Calculated properties

crystal, system, functional, remark, "core-level Mo 3d5/2 binding energy (from the Fermi level, calibrated to one measured line) [eV]", core-level Mo 3d5/2 binding-energy shift (relative to the substrate's own line) [eV], initial-state part of the Mo 3d5/2 shift (relative to the substrate's own line) [eV], final-state (screening) part of the Mo 3d5/2 shift (relative to the substrate's own line) [eV]
pristine Mo(110), "surface Mo atom (bonded to 2 H and 10 Mo, and to As of the adsorbate; 0.1 Å above the adsorbate-free surface's top heavy atom) beside reacted AsH3 (split into As (on Mo) and 3 × H (on Mo)), adsorbate coverage of 0.89 per nm²", r²SCAN ΔSCF on r²SCAN+rVV10 geometries, "its lab check passed, but had no case like this; other products may be lower", 227.94, 0.04, 0.20, -0.16